Calculated properties

formula, space group, case, measured, theory, calculated VBM–CBM gap [eV]
orthorhombic AuLa, Cmcm, using the LaNi cell parameters, -, r2SCAN+rVV10, 0.00
AgReO4, I-4, -, -, HSE06, 4.29
half-Heusler FeSbV, -, -, -, r²SCAN, 0.60
Cu2CdSiS2Se2, Fmm2, -, -, DSH, 2.37
tetragonal InLu, P4/mmm, -, -, HSE06, 0.00
rhombohedral BaO₃Ti, -, "ε_[112̄0] = +0.75%, uniaxial", unstrained BaO3Ti (P4mm): band gap 3.05 eV (approximate value), Hartree-Fock, 12.63
triclinic HfO₈Zr₃, P1, -, -, HSE06, 5.55
In4NSb2As, Pmm2, -, -, HSE06, 0.00
hexagonal LaO₃Y, P6̄m2, -, -, r²SCAN, 2.24
trigonal HgMg₃S₈Zn₄, P3m1, -, -, PBEsol, 1.15
orthorhombic NbNi₂, Cmcm, -, -, HSE06, 0.00
tetragonal BHg₂LiSe₄, I4̄, -, -, WC, 0.83